Calculated properties

- O-site F dopant in low-density a-InGaZnO4 (5.53 g/cc), charge +1, as a fluoride ion, with F bonded to Zn at 1.99 Å, Ga at 2.01 Å, In at 2.43 Å: r2SCAN (remark: a learned potential made the glass) ω_max of the defect (harmonic, host fixed) 390 cm⁻¹, Bader partial charge on that fluorine -0.79 e
- Pt_6 on Si(111):CH3, one CH3 per outermost Si atom, most favorable adsorption geometry found, cluster unreacted with the surface: r²SCAN+rVV10 (remark: this method missed its lab check; a larger cell may hold a lower, longer shape; includes a reaction with the surface; rests on an intact structure that is metastable against reacting with the surface) energy gain per atom on clustering of isolated adatoms (positive if clustering is favorable) -0.55 eV, energy cost of splitting off one atom as an isolated adatom 0.23 eV